argutite (germanium oxide), platinum-for-germanium substitution (PtGe), charge +1, spin 1/2, about D2h symmetry, nucleus: Pt with 6 O at 1.91 to 1.95 Å, part of the defect and with the most spin
functional: HSE06
net spin on the atom (in its Voronoi cell): 0.434 electrons
net s spin on the atom (in its PAW sphere): 0.002 electrons
net p spin on the atom (in its PAW sphere): 0.001 electrons
net d spin on the atom (in its PAW sphere): 0.430 electrons

cubic Y2O3 [Ia-3], Ca on Y's site next to N on O's site, charge -1, spin 1/2, on the Y site with 6 O at a mean 2.28 Å, about C1 symmetry, nucleus: Y with 5 O at 2.25 to 2.37 Å and 1 N at 2.30 Å, 2.3 Å from the atom with the most spin
functional: DD-PBE0 on HSE06 geometries
net spin on the atom (in its Voronoi cell): -0.002 electrons

HfSiO4 [I41/amd], F on O's site next to Ti on Hf's site, charge -1, spin 1, about Cs symmetry, nucleus: Ti with 7 O at 2.11 to 2.36 Å, part of the defect and with the most spin
functional: PBEsol on HSE06 geometries
net spin on the atom (in its Voronoi cell): 1.596 electrons

diamond cubic Si [Fd-3m], Au on Si's site next to S on Si's site, charge +1, spin 1, about C3v symmetry, nucleus: Si with 4 Si at 2.35 to 2.36 Å, 7.7 Å from the atom with the most spin, mean of 6 alike
functional: r2SCAN on HSE06 geometries
remark: the ground state is unsure
net spin on the atom (in its Voronoi cell): 0.016 electrons

GaN (gallium mononitride), complex formed by a manganese-for-gallium substitution and an indium-for-gallium substitution (MnGa–InGa), charge +1, spin 3/2, about C1 symmetry, nucleus: Mn with 4 N at 1.86 to 1.93 Å, part of the defect and with the most spin
functional: r2SCAN on HSE06 geometries
net spin on the atom (in its Voronoi cell): 2.892 electrons

HfZrO4 (hafnium zirconate) [Pc, monoclinic], complex formed by a tungsten-for-hafnium substitution and an aluminum-for-zirconium substitution (WHf–AlZr), polar orthorhombic phase, Hf and Zr in alternate (001) planes, charge -1, spin 1, about C1 symmetry, nucleus: O with 1 W at 2.10 Å, 2 Zr at 2.15 to 2.27 Å and 1 Hf at 2.25 Å, 2.1 Å from the atom with the most spin
functional: r2SCAN on HSE06 geometries
net spin on the atom (in its Voronoi cell): 0.062 electrons

diamond-cubic Ge [Fd-3m], interstitial Mn, at the measured lattice, charge +1, spin 2, about C3v symmetry, nucleus: Ge with 4 Ge at 2.43 to 2.53 Å and 1 Mn at 2.88 Å, 2.88 Å from the atom with the most spin, mean of 3 alike
functional: DD-PBE0 on HSE06 geometries
net spin on the atom (in its Voronoi cell): -0.014 electrons

AlN (aluminium nitride), complex formed by the nitrogen self-interstitial and an yttrium-for-aluminum substitution (N_{i}–Y_{Al}), charge 0, spin 1/2, about Cs symmetry, nucleus: Y with 6 N at 2.16 to 2.86 Å, part of the defect, 2.28 Å from the atom with the most spin
functional: HSE06
net spin on the atom (in its Voronoi cell): 0.046 electrons
net s spin on the atom (in its PAW sphere): -0.002 electrons
net p spin on the atom (in its PAW sphere): 0.030 electrons
net d spin on the atom (in its PAW sphere): 0.043 electrons
net f spin on the atom (in its PAW sphere): 0.011 electrons

diamond (carbon), complex formed by a substitutional magnesium atom and a substitutional aluminum atom (MgC–AlC), charge 0, spin 1/2, about Cs symmetry, nucleus: C with 3 C at 1.50 to 1.53 Å and 1 Al at 1.93 Å, with the most spin, mean of 2 alike
functional: r2SCAN on HSE06 geometries
net spin on the atom (in its Voronoi cell): 0.210 electrons

GaP (gallium monophosphide), complex formed by a gallium-site vacancy and a nitrogen-for-phosphorus substitution (VGa–NP), charge -1, spin 1, about C3v symmetry, nucleus: Ga with 4 P at 2.36 to 2.37 Å, 4.64 Å from the atom with the most spin, mean of 3 alike
functional: PBEsol on HSE06 geometries
net spin on the atom (in its Voronoi cell): 0.000 electrons

zinc-blende carborundum, iron-for-silicon substitution (FeSi), 3C polytype, charge +2, spin 1, about Td symmetry, nucleus: Si with 4 C at 1.88 to 1.90 Å, 6.17 Å from the atom with the most spin, mean of 12 alike
functional: r2SCAN on HSE06 geometries
remark: may be spin-contaminated
net spin on the atom (in its Voronoi cell): 0.000 electrons

cassiterite (tin(IV) oxide), yttrium-for-tin substitution (YSn), charge 0, spin 1/2, about Cs symmetry, nucleus: Sn with 6 O at 2.06 to 2.08 Å, 4.74 Å from the atom with the most spin, mean of 2 alike
functional: DD-PBE0 on HSE06 geometries
net spin on the atom (in its Voronoi cell): 0.000 electrons

monoclinic hafnium dioxide, complex formed by an oxygen-site vacancy and a niobium-for-hafnium substitution (VO–NbHf), charge -2, spin 1/2, on the O site with 4 Hf at a mean 2.20 Å, about C1 symmetry, nucleus: Nb with 6 O at 2.08 to 2.36 Å, part of the defect and with the most spin
functional: PBEsol on HSE06 geometries
net spin on the atom (in its Voronoi cell): 0.652 electrons

hexagonal lanthanum(III) oxide [P-3m1, trigonal], complex formed by a silicon-for-lanthanum substitution and a nitrogen-for-oxygen substitution (SiLa–NO), charge -1, spin 1/2, on the O site with 4 La at a mean 2.39 Å, about C1 symmetry, nucleus: La with 7 O at 2.41 to 2.94 Å, with the most spin
functional: HSE06
remark: this charge is never the stable one; the cell is far too small for this state
net spin on the atom (in its Voronoi cell): 0.130 electrons
net s spin on the atom (in its PAW sphere): 0.002 electrons
net p spin on the atom (in its PAW sphere): 0.006 electrons
net d spin on the atom (in its PAW sphere): 0.048 electrons
net f spin on the atom (in its PAW sphere): 0.011 electrons

zinc-blende SiGe [F-43m], Zn on Si's site, an ordered alloy, charge 0, spin 1, about C3v symmetry, nucleus: Ge with 4 Si at 2.40 to 2.41 Å, 3.91 Å from the atom with the most spin, mean of 6 alike
functional: r2SCAN on HSE06 geometries
remark: probably depends on the cell's size
net spin on the atom (in its Voronoi cell): 0.026 electrons

GaAs (gallium monoarsenide), platinum-for-gallium substitution (PtGa), charge +1, spin 1, about Cs symmetry, nucleus: Pt with 4 As at 2.42 to 2.44 Å, part of the defect and with the most spin
functional: PBEsol on HSE06 geometries
remark: the ground state is unsure; sensitive to the k-mesh
net spin on the atom (in its Voronoi cell): 0.501 electrons

low quartz (silicon(IV) oxide), complex formed by a nitrogen-for-oxygen substitution and a hafnium-for-silicon substitution (NO–HfSi), charge +2, spin 1/2, about C1 symmetry, nucleus: Si with 3 O at 1.58 to 1.70 Å and 1 N at 1.80 Å, 1.8 Å from the atom with the most spin
functional: DD-PBE0 on HSE06 geometries
net spin on the atom (in its Voronoi cell): 0.010 electrons

monoclinic zirconium oxide [P2_1/c, monoclinic], complex formed by a fluorine interstitial and a fluorine-for-oxygen substitution (F_{i}–F_{O}), charge +1, spin 1/2, on the O site with 3 Zr at a mean 2.09 Å, about C1 symmetry, nucleus: F with 3 Zr at 2.23 to 2.25 Å, 1 F at 2.24 Å and 3 O at 2.44 to 2.54 Å, part of the defect, 3.53 Å from the atom with the most spin
functional: PBEsol on HSE06 geometries
net spin on the atom (in its Voronoi cell): 0.002 electrons

alpha-aluminium oxide [R-3c, rhombohedral], ruthenium interstitial (Ru_{i}), charge +3, spin 1/2, about C1 symmetry, nucleus: Ru with 6 O at 1.93 to 2.07 Å and 1 Al at 2.26 Å, part of the defect and with the most spin
functional: DD-PBE0 on HSE06 geometries
net spin on the atom (in its Voronoi cell): 0.824 electrons

InP (indium monophosphide), complex formed by a phosphorus-on-indium antisite defect and a carbon-for-phosphorus substitution (PIn–CP), charge 0, spin 1/2, about Cs symmetry, nucleus: In with 1 C at 2.32 Å and 3 P at 2.58 to 2.61 Å, 5.98 Å from the atom with the most spin
functional: r2SCAN on HSE06 geometries
net spin on the atom (in its Voronoi cell): 0.025 electrons